- O-precovered W(110) (θ_O = 0.5 ML, 2×1, threefold hollows) after F adsorption to a coverage of 7.1 nm⁻², 1.13 nm² supercell: r2SCAN+rVV10 (remark: a rebuilt layer, which a real surface needn't reach) initial mean Bader charge of surface W later bonded to 2 added F 0.38 e, average Bader charge on surface W atoms with 2 added F, after surface modification 0.88 e, mean bond length before surface modification of the W–O and W–W backbonds that stay unbroken (surface W that binds 2 of the added F atoms) 2.627 angstrom, mean back-bond length after the modification step for surface tungsten bearing 2 added F (intact bonds to oxygen and tungsten only) 2.661 angstrom
- interstitial H near the Si(001)/HfO$_{2}$ interface, 0.8 Å into the amorphous HfO2 from interface 2, the lower (001) face of Si against HfO2, bonded to 1 O at charge +1, bonded to 2 Hf at charge -1: HSE06 (remark: one site in one model; its depth differs with its charge; this method missed its lab check; includes rebonding) ΔQ (+1/-1) 24.8 amu^½ Å
- amorphous In-Zn mixed oxide with a molar In-to-Zn ratio of 5:1, In atom (bonded to 6 O at 2.12 to 2.29 Å), defect-free, melt-quenched sample 4: r²SCAN (remark: such values missed their lab check, which had only other elements; a learned potential made the glass) QCC C_Q for In-115 169 MHz, quadrupole asymmetry parameter η 0.53
- rutile TiO$_{2}$ (P4$_{2}$/mnm), osmium dopant on a titanium site, charge -1, spin 1/2, about C2h symmetry, nucleus: Ti with 6 O at 1.87 to 2.05 Å, 2.84 Å from the atom with the most spin, mean of 2 alike: HSE06 (remark: hardly checked against measurements for such a metal) A$_{iso}$(⁴⁷Ti) -0.51 MHz, ⁴⁷Ti anisotropic hyperfine coupling b (A∥ = a + 2b) -0.27 MHz
- Pbcn GeO$_{2}$ (001) slab model (α-PbO$_{2}$ prototype, 6 cation layers, no substrate), 2×1 slab with H$_{2}$O adsorbed on both sides, 2 per 46 Å² on each, indexed to a 4.3 × 5.3 × 4.8 Å cell: one-shot HSE06 on r2SCAN+rVV10 orbitals and geometries (remark: not checked against measurements; sensitive to the arrangement of H; the k-mesh can miss a band edge) E$_{vac}$ − E$_{VBM}$ averaged over both surfaces 8.28 eV, mean electron affinity of the two faces 4.47 eV, computed electronic band gap (counting any surface states) 3.81 eV
- amorphous SiO2 with 4.1 OH per nm², etch step (*O)2SiF(OH) + HF(g) + NH3(g) → (*O)2SiF2 + H2O(g) + NH3(g) (HF replacing OH, with NH3 as the proton's relay), at a site where one Si atom starts bonded to F at 1.59, O at 1.59, O at 1.61, O at 1.63 Å, 1.45 nm² cell: ωB97M-V//r2SCAN+rVV10 with a CCSD(T) cluster correction (remark: not checked against measurements; one patch of a glass that a learned potential made; one site of one small amorphous model; the reference surface relaxed to a lower form; the surface is metastable, as it has a lower form) reaction energy at infinite separation of both reactants and products -0.28 eV
- La$_{2}$O$_{3}$(0001) (hexagonal, hydroxylated, 10.0 OH/nm²), O atom (in C4H13HfN2O; bonded to H and Hf; accepting an H bond from O) of the adsorbed product of the step O-Hf(NMe2)3* + H2O → O-Hf(NMe2)2(OH)* + HNMe2 (earlier: Hf(NMe2)4 binds at O-H and loses NMe2 as HNMe2), areal coverage of 0.83 per square nanometer: HSE06 ΔSCF on r2SCAN+rVV10 geometries (remark: its lab check passed, but had no case like this; one of several forms of this termination; the surface is metastable, as it has a lower form; the product may have lower forms; a little less sure, as it converged slowly) E$_{B}$(O 1s) (adsorbate-free surface E$_{vac}$ = 0, calibrated to one experimental line) 534.32 eV
- ordered Hf$_{0.5}$Zr$_{0.5}$O$_{2}$ (Pc), pair made of an oxygen monovacancy and a hydrogen interstitial, O site, 2 Hf + 2 Zr neighbours at a mean 2.19 Å, net moment 0 μB at charge -1 and 1 μB at charge -2, metastable form at charge -2: HSE06 (remark: such barriers missed their lab check, and real ones can be far lower) electron capture barrier E$_{b}$ (classical, CCD, initial charge state q = -1) 0.07 eV
- wurtzite AlN (P6$_{3}$mc), pair made of an yttrium dopant on an aluminum site and an aluminum monovacancy, charge -1, spin 1, about Cs symmetry, nucleus: N with 2 Al at 1.78 to 1.79 Å and 1 Y at 2.10 Å, 3.16 Å from the atom with the most spin: r2SCAN on HSE06 geometries net unpaired spin inside the atomic Voronoi polyhedron 0.275 electrons
- HfSiO4 (I41/amd), Mn on Hf's site, net spin 4 μB at charge -1 and 5 μB at charge -2: HSE06 (remark: such values missed their lab check) emission bandwidth at 0 K for electron capture by a center of charge -1 0.62 eV, photoluminescence linewidth at 0 K for recombination of a valence-band hole with the defect in charge state -2 0.52 eV
- amorphous In2O3, In atom (bonded to 5 O; to 6 O without the defect; 2.55 Å from the defect) at interstitial H (charge +1; as a hydroxyl; nearest metals In at 2.6 Å, In at 2.6 Å, In at 2.6 Å, In at 2.7 Å and In at 2.8 Å): HSE06 on r2SCAN geometries (remark: such values missed their lab check, which had only other elements; a learned potential made the glass) QCC C_Q for In-115 -251 MHz
- cubic GaAs, pair made of a magnesium dopant on a gallium site and a silicon dopant on an arsenic site, charge 0, atom: Ga with 1 Si at 2.38 Å and 3 As at 2.45 to 2.51 Å, 2.4 Å from the defect: PBEsol ΔSCF on r2SCAN geometries (remark: such values missed their lab check, which had only other elements; one k-point can split like atoms by about 0.3 eV; less sure, as charge may have moved towards the hole) change in gallium 2p binding energy from its perfect-crystal value -0.28 eV